{"compound": "Rb₂Cr₃S₄", "space_group": "Cm", "method": "r²SCAN+rVV10", "calculated density [g/cm3]": 3.43, "decomposition energy ΔEd (compound minus competing phases) [meV per atom]": 26, "cohesive energy Ec [eV per atom]": 3.88}